Simulation summary

CePdGa₆ (space group P4/mmm, No. 123), neutral Ce on the Ga site (Ce_{Ga}) (next to 5 Ga), 32-atom cell, μ_i = μ_i(pure element) by DFT (PBEsol) → energy of formation 1.73 eV
RuPtP, (110) thin film, thickness: approx. 8 Å by HISS+SOC → WF 4.91 eV
Pt2Pd3Zn2 (space group C2/m) by r2SCAN meta-GGA → shortest interatomic distance 2.626 angstrom
ordered Ga₀.₅Al₀.₅N (space group Cm, No. 8), neutral N vacancy (V_{N}) (site 3 of 6), 36 atoms/cell by DFT (PBEsol) (remark: doubtful: the moment doesn't fit the electron count, so bands are partly filled on this k-mesh) → cell spin magnetic moment 0.590 μB, maximum site-projected spin moment 0.088 μB
Mg₂Zn₅FeSe₄Te₄ (space group P3m1, No. 156), distant pair by PBEsol+U → cell spin magnetic moment 8.001 μB, maximum site-projected spin moment 3.575 μB
MgYSn₂ (space group P4/mmm, No. 123), neutral Sn on the Y site (Sn_{Y}), 32-atom cell, μ_i = μ_i(pure element) by r2SCAN meta-GGA → energy of formation 2.84 eV
Sr₂Ag, (101) thin film, thickness: approx. 10 Å by SOGGA → WF 2.57 eV
Ba₄Ca₈AlPb₃ (space group Cm, No. 8) by HSE06 hybrid DFT (remark: doubtful: it includes the strain energy of another functional's geometry) → E_form -0.39 eV atom⁻¹
TaNb₂Ru₃GeSi₂ (space group Amm2, No. 38) by DFT (PBEsol) → E_form -0.59 eV atom⁻¹
HfVO₄(100) surface (space group C2/m, No. 12), thickness t = 12.1 Å by HSE06 hybrid DFT → magnetic moment per atom 0.17 Bohr magnetons per atom
ordered Cd₀.₆Zn₀.₄Te (space group I4̄m2, No. 119) by PET-MAD-S 1.6 (machine-learned potential) → C44 22.82 GPa, polycrystalline Poisson's ratio ν (Hill average) 0.319, longitudinal acoustic velocity (polycrystalline average) 3.360 km s⁻¹, transverse acoustic velocity v_T in polycrystalline form 1.733 km s⁻¹, θ_D from elastic constants 181.2 K
Sr₃Pt₄Zn₄ (space group I4̄2m, No. 121) by r2SCAN+SOC → DOS near E_F (about ±0.4 eV) 0.342 states/eV per atom